Calculated properties

3C-SiC (space group F4̄3m), Ag at the Si position (Ag_Si), 3C polytype, charge +1, spin 1, about C3v symmetry, nucleus: C with 3 Si at 1.85 to 1.88 Å and 1 Ag at 2.13 Å, with the most spin, mean of 3 alike | hybrid DFT (HSE06) | smallest-magnitude principal component of the carbon-13 HFC tensor -0.35 MHz | ¹³C hyperfine principal value A_2 (intermediate in magnitude) 2.21 MHz | largest-magnitude principal component of the carbon-13 HFC tensor 58.0 MHz | core polarisation term of the ¹³C isotropic HFCC -23.4 MHz
cubic diamond (C), C–As complex (Cᵢ–As_C), charge 0, spin 1/2, about Cs symmetry, nucleus: C with 3 C at 1.40 to 1.45 Å and 1 As at 1.81 Å, 1.4 Å from the atom with the most spin | hybrid DFT (HSE06) (remark: its atoms moved far from the named sites) | smallest-magnitude principal component of the carbon-13 HFC tensor -27.7 MHz | ¹³C hyperfine principal value A_2 (intermediate in magnitude) -27.8 MHz | largest-magnitude principal component of the carbon-13 HFC tensor -31.9 MHz | core polarisation term of the ¹³C isotropic HFCC 3.44 MHz